First-principles data

We ran revTPSS on NaCuBi2O2S2 in P-4m2, tetragonal and found that its calculated smallest direct gap is 0.890 eV.

When chalcopyrite MgSiP2 in I-42d, tetragonal (uniaxial strain ∥ [110]: -1.5%) is calculated with GW (G₀W₀@r2SCAN), the calculated smallest direct gap is 2.264 eV. In experiments on unstrained MgSiP2 (chalcopyrite, I-42d), the band gap is 2.03 eV.

When InGa4P4Sb in Imm2 (+1% biaxial strain in the (001) plane) is calculated with PET-MAD-S 1.6+D3(BJ) (machine-learned potential), the energy relative to the unstrained cell is 1.498 meV/atom and the mean in-plane stress, positive in tension is 1.043 GPa.

We ran vdW-DF3-opt2 on the potassium niobium sulfide KNbS3 in Pm-3m, cubic and found that its volume is 22.6 Å³ per atom.

When Mn5Fe2Ni3 in P4/mmm is calculated with WC (remark: doubtful: it includes the strain energy of another functional's geometry), the formation energy is 0.06 eV per atom.

We ran GLLB-SC on Zn2PN3 in Cmce and found that its electron effective mass is 0.32 electron masses.

When SeOH2 in Pca21 (at 4.5 GPa) is calculated with HSE06+D3, the electron effective mass is 0.36 electron masses.

When Ge3SnSe2Te2 in P4mm, tetragonal (uniaxial strain ∥ [110]: -1.6%) is calculated with DFT (PBEsol), the energy relative to the unstrained cell is 3.540 meV/atom and the uniaxial stress, positive in tension is -2.802 GPa.

When the rubidium yttrium indium iodide RbYIn2I6 in R3, rhombohedral is calculated with r2SCAN meta-GGA, the volume is 48.3 Å³ per atom.

When the tungsten molybdenum nitride WMo3N4 in C2/m, monoclinic (uniaxial strain ∥ [001]: -2%) is calculated with r2SCAN meta-GGA, the lattice constant a is 12.43 Å, the lattice constant b is 2.867 Å, the lattice constant c is 4.851 Å, the density is 11.01 g/cm³, the mean distance to the nearest neighbour is 2.158 Å and the shortest distance from N to its first shell of neighbours is 2.151 Å.

We ran HSE12s on intermetallic Nb4Ru2NiAl9 in P4mm, tetragonal and found that its density of states within about 0.4 eV of the Fermi level is 0.455 states/eV per atom.

When intermetallic ScMnPt2 in P4/mmm, tetragonal is calculated with DFT (PBEsol), the magnetic moment is 0.97 μB per atom.

We ran PBE0 on anatase (TiO2) (-1% biaxial strain parallel to (001)) and found that its calculated smallest direct gap is 4.870 eV. As measured, unstrained TiO2 (anatase, I41/amd) has a smallest direct gap of 3.5 eV.

We ran r2SCAN meta-GGA on BaEuAg2Cu2Ge4 in C222, orthorhombic (uniaxial strain ∥ [001]: +1%) and found that its volume is 20.5 Å³ per atom.

We ran HSE06+D3(BJ) on P8Se11O in P1, triclinic and found that its calculated band gap is 2.63 eV.

When the strontium molybdenum oxide Sr3MoO6 in C2/m, monoclinic (at 10 gigapascals) is calculated with evGW@r2SCAN, the onset of strong absorption (10 per μm) is 5.180 eV, the reflectance at 589 nm is 11.93 %, the refractive index at 589 nm is 2.055, the extinction coefficient at 589 nm is 0.000, the refractive index at 193 nm is 2.229 and the extinction coefficient at 193 nm is 1.456.